Simulation summary

Calculations on ordered KMgSb₀.₅P₀.₅ in P4mm (periodic 1/1 multilayer) with r²SCAN+rVV10 (remark: doubtful) yield a harmonic mean of the directional hole effective masses of 0.593 m_e.
Calculations on B₅N₂PAs₂ in Cm with PBEsol yield a harmonic mean of the directional hole effective masses of 0.305 m_e.
With PBEsol, we obtain for In₂SSe₂ in Imm2 (remark: doubtful) a harmonic mean of the directional hole effective masses of 1.111 m_e.
Calculations on BSi2As in I-42d with HLE17 yield a harmonic mean of the directional hole effective masses of 0.278 m_e.
With TASK, we obtain for KTaSe2 in P-6m2 a harmonic mean of the directional hole effective masses of 0.721 m_e.
With r²SCAN+SOC, we obtain for lithium gold chloride (Li₃AuCl₄) in R3m a harmonic mean of the directional hole effective masses of 8.527 m_e.
With rev-vdW-DF2, we obtain for strontium magnesium phosphide (Sr₂MgP₂) in Cmc2₁ a harmonic mean of the directional hole effective masses of 0.546 m_e.
Calculations on barium lead tantalum oxide (Ba₃PbTa₂O₉) in P3̄m1 with PBEsol yield a harmonic mean of the directional hole effective masses of 0.566 m_e, a polycrystalline shear modulus in the Voigt-Reuss-Hill approximation of 47.22 GPa, a Young's modulus E in the Hill approximation of 122.9 GPa, an elastic constant C11 of 194.5 GPa and an elastic constant C12 of 72.51 GPa.